r²SCAN gives SrP2O6 [P2_1] an electron density of states mass of 0.51 m_e, an effective density of conduction states at 300 K of 9.3e+18 per cm³, a distance to the next conduction band of 0.33 eV, a hole density of states mass of 16 m_e, an effective density of valence states at 300 K of 1.6e+21 per cm³ and a distance to the next valence band of 0.00 eV.
r²SCAN gives AcTl3As2O6 [P-3m1] a mean Bader charge (Tl) of 0.72 e, a mean Bader charge (Ac) of 2.32 e, a mean Bader charge (As) of 1.70 e and a mean Bader charge (O) of -1.31 e.
r²SCAN predicts that Ir2Hf2Mg [P4/mbm] has a permittivity at 633 nm (ε1) of 4.2 and a permittivity at 633 nm (ε2) of 15.
r²SCAN predicts that Y6SbAs2P3 [C2/m] has a nearest neighbours (Y–P) of 2.81 Å, a nearest neighbours (Y–As) of 2.91 Å and a nearest neighbours (Y–Sb) of 3.01 Å.
r²SCAN gives Rh2CoMg [P4/mmm] (remark: metallic, and in good metals electrons carry most of the heat) a bulk over shear modulus of 1.92, a longitudinal sound speed of 5.60 km/s, a transverse sound speed of 3.10 km/s, a mean sound speed of 3.46 km/s, a Debye temperature of 427 K and a minimum lattice thermal conductivity of 1.1 W/(m K).
HSE06 predicts that Gd(NO3)3·6H2O [P-1] has a computed least direct gap of 5.40 eV.
r²SCAN predicts that IrYSbO [P4/nmm] has a states at the Fermi level per eV per atom of its element (Y 4d) of 0.17, a states at the Fermi level per eV per atom of its element (Ir 5d) of 0.40, a states at the Fermi level per eV per atom of its element (Sb 5s) of 0.007, a states at the Fermi level per eV per atom of its element (Sb 5p) of 0.39 and a states at the Fermi level per eV per atom of its element (O 2p) of 0.046.
r2SCAN+rVV10 gives NbIn2Cl4F2 [C2/m] a volume of 23.3 Å³/atom.
r2SCAN+rVV10 predicts that BiLa4Se3 [Pmmm] has a unscreened plasma energy of free electrons of 4.03 eV, a least unscreened plasma energy over polarisations of 3.14 eV, a lowest plasmon of 10.98 eV, a sunlight absorbed by an opaque piece of 57 %, a daylight through a 10 nm film of 61 % and a width of hyperbolic range of 0.00 eV.
r²SCAN predicts that IrSc2Li [Fm-3m] has an absorption of a small sphere in water (400 to 700 nm) of 15 μm²/μm³ and an absorption of a small sphere in water (700 to 1350 nm) of 8.7 μm²/μm³.
r²SCAN predicts that Ti2Pd2Pt [Cmcm] has a colour CIELAB (L*) of 76, a colour CIELAB (a*) of -2, a colour CIELAB (b*) of -1 and a colour CIELAB (C*) of 2.
r2SCAN+rVV10 gives Ho2SiI2 [R-3m] a formation energy of -1.33 eV/atom.
r2SCAN+rVV10 gives C13H13BrO3S [P-1] an electrons per atom (filled shells, C 2p) of 2.7, a band centre from the valence band top (filled shells, C 2p) of -5.02 eV, an electrons per atom (filled shells, H 1s) of 0.6, a band centre from the valence band top (filled shells, H 1s) of -5.26 eV, an electrons per atom (filled shells, O 2p) of 4.5 and a band centre from the valence band top (filled shells, O 2p) of -5.08 eV.
r²SCAN predicts that Cr11NiS16 [P-1] has a mean Bader basin volume (Ni) of 10.6 Å³, a mean Bader basin volume (Cr) of 9.8 Å³ and a mean Bader basin volume (S) of 22.0 Å³.
r2SCAN+rVV10 predicts that Ca2TeI2 [P-3m1] has a hole mass (in the ab plane) of 0.72 m_e and a hole mass (along c) of 12 m_e.
r2SCAN+rVV10 predicts that In2Ag2SeS3 [C2] has a distance to the next valence band of 0.10 eV.
r²SCAN predicts that Sn5Pt [I4/mcm] has a permittivity at 633 nm (ε1) of -16 and a permittivity at 633 nm (ε2) of 34.
r2SCAN+SOC gives SrK3Rb3I8 [R-3m] a valence spin splitting of 0.00 meV, a valence spin splitting coefficient α of 0.00 eV Å, a conduction spin splitting of 0.00 meV and a conduction spin splitting coefficient α of 0.00 eV Å.
r²SCAN predicts that PbAgCe [P6_3mc] has a states at the Fermi level per eV per atom of its element (Ce 5d) of 0.055, a states at the Fermi level per eV per atom of its element (Ce 4f) of 0.030, a states at the Fermi level per eV per atom of its element (Ag 4d) of 0.005, a states at the Fermi level per eV per atom of its element (Pb 6s) of 0.00 and a states at the Fermi level per eV per atom of its element (Pb 6p) of 0.025.
r²SCAN predicts that GaPtSr [P6_3/mmc] has a width of hyperbolic range of 0.74 eV and a mean interband ε2 from 800 to 2500 nm of 14.
HSE06 predicts that IrRb5O6 [C2/m] has a sizes of the largest moments within atomic spheres (Ir) of 0.81 μB and a sizes of the largest moments within atomic spheres (O) of 0.26 μB.
r2SCAN+rVV10 gives SrAsS3 [P2_1/c] a field gradient Vzz (Sr) of -2.62 ×10²¹ V/m², a field gradient's asymmetry (Sr) of 0.14, a quadrupole coupling size (Sr) of 19.3 MHz, a highest NQR line (Sr) of 3.21 MHz, a field gradient Vzz (As) of 1.32 ×10²¹ V/m² and a field gradient's asymmetry (As) of 0.73.
r2SCAN+SOC gives RhInMgO4 [P4_122] a valence spin splitting of 10 meV, a valence spin splitting coefficient α of 0.09 eV Å and a conduction spin splitting of 0.00 meV.
r2SCAN+rVV10 predicts that CaSrBr4 [P2/m] has a mean Bader charge (Sr) of 1.59 e, a mean Bader charge (Ca) of 1.57 e and a mean Bader charge (Br) of -0.79 e.